First-principles data

Q: What does DFT-HSE06 give for barium aluminum nitride (Ba3Al2N4) [Pnna, #52] (temperature: 300)?
A: The c-axis κl at T = 300 K obtained by solving the BTE at the HSE06 level is 1.59 W m-1 K-1.

Q: What does DFT-HSE06 give for silver cadmium indium selenide (AgCd2InSe4) [I-42m, #121] (temperature: 300)?
A: The c-axis κl at T = 300 K obtained by solving the BTE at the HSE06 level is 3.11 W m-1 K-1.